compound  symmetry  system  method  remark  result
cubic cerium oxide CeO₂  Fm3̄m, No. 225  fluorite-type structure, in shear on (001) along [100], other stresses relaxed  GGA-PBEsol  the same calculation in r2SCAN missed its lab check; in r2SCAN an instability sets in before the peak  ideal shear strength τ_max (first peak of true stress vs. strain) 17.3 GPa
Ge  Fd3̄m, No. 227  ordered alloy formed by replacing 1 out of every 16 Ge atoms with As, neutral Ge15As cell of symmetry F-43m, in shear on (111) along [11-2], other stresses relaxed  r²SCAN  not checked against measurements; earlier instabilities weren't tested  ideal shear strength τ_max (first peak of true stress vs. strain) 5.55 GPa; engineering shear strain γm corresponding to the stress maximum 38.5 %; change in ideal shear strength relative to the pure host -10.3 %